First-principles data

Cu2Mo4O13 (P-1), (010) surface | r²SCAN | specific surface energy 0.21 J/m^2
hexagonal Laves phase MgCo2(11-20) slab | r²SCAN | specific surface energy 1.72 J/m^2
KLaSiO4 (Pnma), (101) surface | r²SCAN | specific surface energy 0.79 J/m^2
VSbO5 (P21/c), (100) surface | r2SCAN+U+rVV10 | specific surface energy 0.50 J/m^2
Sr7Sn23Sb2O32 (P1), (210) surface | r²SCAN | specific surface energy 0.40 J/m^2
PtSbAs (Pnma), (100) surface | LDA (remark: perhaps lowered by a distortion) | specific surface energy 0.95 J/m^2
cubic MoNi6Si(110) slab (Fm-3m, No. 225) | r²SCAN | specific surface energy 2.22 J/m^2
tetragonal PbSeO4(112) slab (I4_1/a, No. 88) | r²SCAN | specific surface energy 0.38 J/m^2
HgScAlSiO6 (C2), (010) surface | r²SCAN (remark: may be polar) | specific surface energy 0.99 J/m^2
tetragonal Pd5BiS2(001) slab (I4/mmm, No. 139) | r2SCAN+rVV10 | specific surface energy 0.27 J/m^2
CuGe6Te7 (R3), (12-35) surface | r2SCAN+rVV10 | specific surface energy 0.39 J/m^2
orthorhombic La2GdHfO5N(021) slab (Cmc2_1, No. 36) | r²SCAN (remark: may be polar) | specific surface energy 1.28 J/m^2
tetragonal La2MnO4(101) slab (I4/mmm, No. 139) | r²SCAN | specific surface energy 0.62 J/m^2
orthorhombic Ca4Al6O12(O2) (Fmm2, No. 42), (101) surface plane | r²SCAN | specific surface energy 1.40 J/m^2
triclinic GeH2TeO6(001) slab (P1, No. 1) | r2SCAN+D4 (remark: may be polar) | specific surface energy 0.87 J/m^2
Rh2ZnAl (Fm-3m), (331) surface | r²SCAN | specific surface energy 2.32 J/m^2
trigonal Fe2Ga3(0001) slab (P-3m1, No. 164) | r²SCAN | specific surface energy 1.53 J/m^2
Fe3Al13 (R3c), (12-32) surface, no spin | r²SCAN | specific surface energy 1.50 J/m^2
spinel Li2MoO4(100) slab | r2SCAN+U+rVV10 | specific surface energy 0.65 J/m^2
Na14Tl (P42/mnm), (310) surface | r²SCAN | specific surface energy 0.25 J/m^2
trigonal Ge2S3(0001) slab (P-31m, No. 162) | r²SCAN | specific surface energy 0.02 J/m^2
hexagonal MoTeSe(11-28) slab (P-6m2, No. 187) | r2SCAN+rVV10 (remark: perhaps lowered by a distortion) | specific surface energy 1.01 J/m^2
tetragonal SrLaAlTiO6(101) slab (P4mm, No. 99) | r²SCAN | specific surface energy 1.49 J/m^2
trigonal BeWO4(10-12) slab (P3_121, No. 152) | r²SCAN | specific surface energy 0.55 J/m^2
tetragonal NiIr3(112) slab (I4/mmm, No. 139) | r²SCAN | specific surface energy 2.37 J/m^2
PtIn (P213), (100) surface | r²SCAN | specific surface energy 0.95 J/m^2
rhombohedral LuTi2B6(11-23) slab (R-3m, No. 166) | r²SCAN | specific surface energy 2.82 J/m^2
SrCa2N2 (Pbcn), (100) surface | r2SCAN+U | specific surface energy 0.81 J/m^2
orthorhombic Cu2NiGe(012) slab (Pmmn, No. 59), non-spin-polarized | r²SCAN | specific surface energy 1.35 J/m^2
CdZnSiO4 (Pnma), (010) surface | r²SCAN | specific surface energy 0.97 J/m^2
MnGaN2 (Pna21), (011) surface | r²SCAN (remark: may be polar) | specific surface energy 1.75 J/m^2
rhombohedral Sb7P(20-25) slab (R3m, No. 160) | r2SCAN+D4 | specific surface energy 0.36 J/m^2